Simulation summary

Formula	Symmetry	Functional	Result	experiment
GdPtAl	Pnma	DFT (r2SCAN)	E_form -1.18 eV per atom	-
Ti2FeNiIr2Al2	P-4m2	DFT (r2SCAN)	Al NQCC (absolute value) 1.13 MHz; highest Al NQR frequency 0.306 MHz	-
Na₄AgCl₅	No. 71	DFT (r2SCAN)	occupation n_4d per Ag atom 9.9; barycentre of the filled part of the Ag 4d band referenced to the valence band edge Ev -1.75 eV; occupation n_3p per Cl atom 5.7; barycentre of the filled part of the Cl 3p band referenced to the valence band edge Ev -2.58 eV	-
LaCrO₃	No. 74	r²SCAN+U	E_hull 0.0 meV/atom; ρ 6.75 g/cm3	LaCrO3 (perovskite, Pnma): density 6.74 g/cm³
LiAcSnSe3	P21/m	r²SCAN+rVV10	V/N 28.0 A^3/atom	-
RhGa₅	No. 63	DFT (r2SCAN)	average volume of rhodium atoms by Bader partitioning 18.9 Å3; average volume of gallium atoms by Bader partitioning 16.8 Å3	-
C₁₃H₁₃NO₃	No. 4	hybrid DFT (HSE06)	calculated E_gap 4.18 eV	-
C10H14Cl4N4Zn	C2/c	r²SCAN+rVV10	E_hull 166 meV/atom; E_coh 4.47 eV per atom; ρ 1.76 g/cm3	-